First-principles data

r²SCAN gives BiOsO4 (P2/c) a magnetic moment of 0.0 μB/atom.